SC16 GaAs, neutral Ga vacancy defect (VGa), 32-atom supercell, Ga-rich conditions by r²SCAN (remark: doubtful: it includes the strain energy of another functional's geometry) → ΔE<sub>f</sub> 2.59 eV